Simulation summary

According to PBEsol on HSE06 geometries, an O vacancy with added H (charge +1; at the SiO2/HfO2 interface nearest the channel's upper face; nearest its centre are H at 0.0 Å, Si at 1.5 Å and O at 2.5 Å) in a stack of La-doped HfO2/SiO2 on Si(001) (remark: atoms' shifts narrowly missed their lab check; one small model of the interface; includes a wider rearrangement of the stack; atoms move off their sites) has a defect-induced initial-state ΔE_B(O 1s) for one atom at a distance of 3.2 Å from the defect center of 0.09 eV, an initial-state contribution to the defect-induced Hf 4f binding-energy shift ΔE_B of an individual atom 3.3 Å from the defect center (algebraically lower of 2 distinct shifts at that distance) of 0.45 eV, a defect-induced initial-state Hf 4f binding-energy shift for one atom 3.3 Å from the defect center (higher-valued of 2 site types at that distance) of 0.54 eV, a defect-induced initial-state ΔE_B(La 3d) for one atom at a distance of 3.3 Å from the defect center of 0.04 eV, an initial-state contribution to the defect-induced O 1s binding-energy shift ΔE_B of an individual atom 3.4 Å from the defect center (algebraically lower of 2 distinct shifts at that distance) of 0.05 eV and a defect-induced initial-state O 1s binding-energy shift for one atom 3.4 Å from the defect center (higher-valued of 2 site types at that distance) of 0.22 eV.